At the DFT (PBEsol) level, Al1 O4 V1 (F-43m) shows a volume of 21 Å³/atom.